DFT results

Within r2SCAN, the (100) surface of CaNbO3 (Pnma) (ending in 2 O over Ca) is found to have an outer atoms move out from slab middle (O) of -0.26 Å. BeSiAsP(0 0 1) (I2_12_12_1) (terminated by a half-occupied layer of As, with BeSi beneath) was studied in r2SCAN, where its outer atoms move out from slab middle (As) equals 0.06 Å. In2GeS4(1 1 0) (C2/m) (terminated by a half-occupied layer of Ge, with S beneath) was studied in r2SCAN, where its outer atoms move out from slab middle (Ge) equals -0.14 Å. Within r2SCAN, TbCuS2(0 1 0) (P2_1/c) (Tb-terminated, with S beneath) is found to have an outer atoms move out from slab middle (Tb) of -0.52 Å. Mn2B3(0 0 1) (Cmcm) (Mn2B3-terminated, with Mn2B3 beneath) was studied in r2SCAN, where its outer atoms move out from slab middle (Mn) equals -0.01 Å and its outer atoms move out from slab middle (B) equals -0.05 Å. Within r2SCAN, Y3Zn4Si4(0 1 0) (Immm) (Y3Zn4Si4-terminated, with Y3Zn4Si4 beneath) is found to have an outer atoms move out from slab middle (Si) of 0.02 Å. Sr3Pd2Ag2Ge4(1 0 0) (Immm) (Sr3Pd2Ag2Ge4-terminated, with Sr3Pd2Ag2Ge4 beneath) was studied in r2SCAN, where its outer atoms move out from slab middle (Ag) equals 0.11 Å, its outer atoms move out from slab middle (Ge) equals 0.05 Å and its outer atoms move out from slab middle (Pd) equals -0.28 Å. Within r2SCAN+rVV10, 1T''-NbTe2(1 0 -1) (Te-terminated, with Nb beneath) is found to have an outer atoms move out from slab middle (Te) of -0.09 Å. scheelite-type RbReO4(1 0 1) (Rb-terminated, with O beneath) was studied in r2SCAN, where its outer atoms move out from slab middle (Rb) equals -0.19 Å. Within r2SCAN, Cr2GaC(10-10) (P6_3/mmc) (terminated by Ga (out of Cr2Ga), with 2 Cr (out of Cr2Ga) and 2 C beneath) is found to have an outer atoms move out from slab middle (Ga) of -0.20 Å. BiInTe(0 0 1) (Pnma) (Te-terminated, with Bi, In and Te beneath) was studied in r2SCAN+rVV10, where its outer atoms move out from slab middle (Te) equals 0.09 Å. Ru2Zn3Sn2(0 0 1) (Pnma) (Sn-terminated, with Zn beneath) was studied in r2SCAN, where its outer atoms move out from slab middle (Sn) equals -0.32 Å. D022 NbAl3(1 0 1) (terminated by a half-occupied layer of Al, with Al and Nb beneath) was studied in r2SCAN, where its outer atoms move out from slab middle (Al) equals -0.15 Å. YAlCO(11-20) (P6_3mc) (YAlCO-terminated, with YAlCO beneath) was studied in r2SCAN, where its outer atoms move out from slab middle (Al) equals -0.43 Å, its outer atoms move out from slab middle (O) equals -0.03 Å, its outer atoms move out from slab middle (Y) equals 0.00 Å and its outer atoms move out from slab middle (C) equals -0.21 Å. Within r2SCAN, Ba2Ca3Mg2(1 1 0) (Cmmm) (Ca-terminated, with Ba beneath) is found to have an outer atoms move out from slab middle (Ca) of -0.22 Å. Within r2SCAN+rVV10, the (11-1) surface of Na2CaP2S6·8H2O (C2/c) (ending in S over NaPS) is found to have an outer atoms move out from slab middle (S) of 0.13 Å.